Calculated properties

Sr4CuAgN2 (Amm2)
functional: DFT (r2SCAN)
occupation n_3d per Cu atom: 9.9
DOS-weighted average of E − EF over occupied Cu 3d states: -2.33 eV
occupation n_4d per Ag atom: 9.9
DOS-weighted average of E − EF over occupied Ag 4d states: -4.80 eV
occupation n_2p per N atom: 4.8
DOS-weighted average of E − EF over occupied N 2p states: -1.22 eV

Rh2SnSr (P63/mmc)
functional: DFT (r2SCAN)
occupation n_4d per Rh atom: 8.7
DOS-weighted average of E − EF over occupied Rh 4d states: -1.76 eV
occupation n_5s per Sn atom: 1.4
DOS-weighted average of E − EF over occupied Sn 5s states: -7.90 eV
occupation n_5p per Sn atom: 2.8
DOS-weighted average of E − EF over occupied Sn 5p states: -3.00 eV

AuF12Sb2Xe2 (P-1)
functional: r2SCAN+rVV10
occupation n_5p per Xe atom: 5.6
DOS-weighted average of E − E_VBM over occupied Xe 5p states: -1.62 eV
occupation n_2p per F atom: 5.6
DOS-weighted average of E − E_VBM over occupied F 2p states: -3.21 eV

InNa4O6Sb (C2)
functional: DFT (r2SCAN)
occupation n_5s per In atom: 0.6
DOS-weighted average of E − E_VBM over occupied In 5s states: -4.19 eV
occupation n_5p per In atom: 0.8
DOS-weighted average of E − E_VBM over occupied In 5p states: -2.51 eV
occupation n_5s per Sb atom: 0.7
DOS-weighted average of E − E_VBM over occupied Sb 5s states: -6.97 eV

Pb2Se8Zr3 (C2/m)
functional: r2SCAN+rVV10
occupation n_6s per Pb atom: 1.9
DOS-weighted average of E − E_VBM over occupied Pb 6s states: -7.23 eV
occupation n_6p per Pb atom: 1.5
occupation n_4d per Zr atom: 2.6
occupation n_4p per Se atom: 4.6
DOS-weighted average of E − E_VBM over occupied Se 4p states: -2.27 eV

FeLa4Mg3 (P4/mmm)
functional: DFT (r2SCAN)
occupation n_5d per La atom: 2.7
DOS-weighted average of E − EF over occupied La 5d states: -1.26 eV
occupation n_4f per La atom: 0.1
DOS-weighted average of E − EF over occupied La 4f states: -0.77 eV
occupation n_3d per Fe atom: 6.5
DOS-weighted average of E − EF over occupied Fe 3d states: -2.79 eV

Bi3Eu4 (I-43d)
functional: r2SCAN+rVV10
occupation n_5d per Eu atom: 1.5
occupation n_4f per Eu atom: 6.8
DOS-weighted average of E − EF over occupied Eu 4f states: -0.26 eV
occupation n_6s per Bi atom: 1.5
DOS-weighted average of E − EF over occupied Bi 6s states: -10.18 eV
occupation n_6p per Bi atom: 3.7

Ga2HfZr (I41md)
functional: DFT (r2SCAN)
occupation n_5d per Hf atom: 3.0
DOS-weighted average of E − EF over occupied Hf 5d states: -1.71 eV
occupation n_4d per Zr atom: 3.0
DOS-weighted average of E − EF over occupied Zr 4d states: -1.61 eV
occupation n_4s per Ga atom: 1.0
DOS-weighted average of E − EF over occupied Ga 4s states: -6.78 eV

Ba3SnBr2 (Immm)
functional: r2SCAN+rVV10
occupation n_5p per Ba atom: 5.9
DOS-weighted average of E − EF over occupied Ba 5p states: -14.43 eV
occupation n_5s per Sn atom: 1.7
DOS-weighted average of E − EF over occupied Sn 5s states: -6.17 eV
occupation n_5p per Sn atom: 4.5
DOS-weighted average of E − EF over occupied Sn 5p states: -0.74 eV

K3PbPu3S8 (R-3m)
functional: r2SCAN+rVV10
occupation n_5f per Pu atom: 5.1
DOS-weighted average of E − EF over occupied Pu 5f states: -1.61 eV
occupation n_3p per S atom: 4.6
DOS-weighted average of E − EF over occupied S 3p states: -2.55 eV

AgBa2Sn4Zn3 (P-4m2)
functional: DFT (r2SCAN)
occupation n_5s per Sn atom: 1.7
DOS-weighted average of E − EF over occupied Sn 5s states: -7.22 eV
occupation n_5p per Sn atom: 3.6
DOS-weighted average of E − EF over occupied Sn 5p states: -2.37 eV

Mg4SbSn (P4/mmm)
functional: DFT (r2SCAN)
occupation n_5s per Sn atom: 1.7
DOS-weighted average of E − EF over occupied Sn 5s states: -8.82 eV
occupation n_5p per Sn atom: 4.6
DOS-weighted average of E − EF over occupied Sn 5p states: -3.36 eV
occupation n_5s per Sb atom: 1.8
DOS-weighted average of E − EF over occupied Sb 5s states: -10.93 eV

Ir4TiZn3 (I4/mmm)
functional: DFT (r2SCAN)
occupation n_3d per Ti atom: 2.8
DOS-weighted average of E − EF over occupied Ti 3d states: -2.85 eV
occupation n_5d per Ir atom: 8.3
DOS-weighted average of E − EF over occupied Ir 5d states: -2.68 eV
occupation n_3d per Zn atom: 9.9
DOS-weighted average of E − EF over occupied Zn 3d states: -6.95 eV

Gd4Li4Rb2S9 (C2/m)
functional: DFT (r2SCAN)
occupation n_4p per Rb atom: 6.0
DOS-weighted average of E − E_VBM over occupied Rb 4p states: -9.82 eV
occupation n_5d per Gd atom: 1.8
occupation n_4f per Gd atom: 7.1
DOS-weighted average of E − E_VBM over occupied Gd 4f states: -3.88 eV
occupation n_3p per S atom: 5.0

CaMg4Sn2 (P42/mnm)
functional: DFT (r2SCAN)
occupation n_5s per Sn atom: 1.7
DOS-weighted average of E − EF over occupied Sn 5s states: -7.65 eV
occupation n_5p per Sn atom: 4.4
DOS-weighted average of E − EF over occupied Sn 5p states: -2.41 eV

Sc2Se6SnTl2 (C2/m)
functional: r2SCAN+rVV10
occupation n_5p per Sn atom: 2.0
occupation n_4p per Se atom: 4.6
DOS-weighted average of E − E_VBM over occupied Se 4p states: -2.46 eV

C30H28Co2N6O10 (P-1)
functional: r2SCAN+rVV10
occupation n_2p per N atom: 3.6
DOS-weighted average of E − E_VBM over occupied N 2p states: -6.09 eV
occupation n_1s per H atom: 0.6
DOS-weighted average of E − E_VBM over occupied H 1s states: -7.23 eV
occupation n_3d per Co atom: 7.2
DOS-weighted average of E − E_VBM over occupied Co 3d states: -1.73 eV

FeGaIr6 (P4/mmm)
functional: DFT (r2SCAN)
occupation n_4p per Ga atom: 2.3
DOS-weighted average of E − EF over occupied Ga 4p states: -4.89 eV

AsBaH (P21/m)
functional: r2SCAN+rVV10
occupation n_5p per Ba atom: 6.0
DOS-weighted average of E − E_VBM over occupied Ba 5p states: -13.18 eV
occupation n_4s per As atom: 1.7
DOS-weighted average of E − E_VBM over occupied As 4s states: -9.76 eV
occupation n_4p per As atom: 4.5
DOS-weighted average of E − E_VBM over occupied As 4p states: -1.67 eV

AgC2GaTi4 (P63/mmc)
functional: DFT (r2SCAN)
occupation n_4p per Ga atom: 2.3
DOS-weighted average of E − EF over occupied Ga 4p states: -2.48 eV
occupation n_2p per C atom: 3.4
DOS-weighted average of E − EF over occupied C 2p states: -3.48 eV

PPtTi (P-62m)
functional: DFT (r2SCAN)
occupation n_3d per Ti atom: 3.0
DOS-weighted average of E − EF over occupied Ti 3d states: -2.35 eV
occupation n_5d per Pt atom: 8.8
DOS-weighted average of E − EF over occupied Pt 5d states: -4.91 eV
occupation n_3p per P atom: 3.8
DOS-weighted average of E − EF over occupied P 3p states: -5.62 eV

Y2IrAg (Fm-3m)
functional: DFT (r2SCAN)
occupation n_4d per Y atom: 2.1
DOS-weighted average of E − EF over occupied Y 4d states: -2.41 eV
occupation n_5d per Ir atom: 8.1
DOS-weighted average of E − EF over occupied Ir 5d states: -2.44 eV
occupation n_4d per Ag atom: 9.7
DOS-weighted average of E − EF over occupied Ag 4d states: -5.55 eV

La3CuO6 (P2/m)
functional: DFT (r2SCAN)
occupation n_2p per O atom: 4.8
DOS-weighted average of E − E_VBM over occupied O 2p states: -1.71 eV

AgPtSr3 (P21/c)
functional: DFT (r2SCAN)
occupation n_5d per Pt atom: 9.6
DOS-weighted average of E − EF over occupied Pt 5d states: -2.78 eV
occupation n_4d per Ag atom: 9.9
DOS-weighted average of E − EF over occupied Ag 4d states: -5.09 eV